Simulation summary

HoTe(100)/Al(100) interface, fit 4 by r2SCAN+rVV10 => work of separation 1.35 J/m², shortest distance across 2.95 Å, contact potential -1.30 eV
Ag(100)/rhombohedral InSe(0001) interface by r2SCAN+rVV10 (remark: this method failed a lab check: work of separation) => work of separation 0.591 J/m²
cubic ZnS(110)/CuAlS2(110) interface by r2SCAN+rVV10 => work of separation 1.42 J/m², shortest distance across 2.26 Å, interface dipole -0.293 eV
hexagonal MoS2(0001)/NdOCl(001) interface by r2SCAN+rVV10 => work of separation 0.252 J/m², shortest distance across 3.45 Å, interface dipole -0.0386 eV
Fm-3m CaTe(100) on P-3m1 Nd2O3(0001) by r2SCAN+rVV10 => work of separation 0.902 J/m², shortest distance across 2.23 Å, interface dipole 0.246 eV
Cu(111)/Cu2GeSe3(010) interface by r2SCAN+rVV10 (remark: this method failed a lab check: work of separation) => work of separation 1.69 J/m²
Ti2AlC(0001)/ZnSe(110) interface, fit 2 by r2SCAN+rVV10 (remark: this method failed a lab check: work of separation) => work of separation 2.70 J/m²
Bi(01-12)/TiAlN2(001) [rock salt (100)] interface by r2SCAN+rVV10 => work of separation 1.25 J/m², shortest distance across 3.04 Å, contact potential 2.47 eV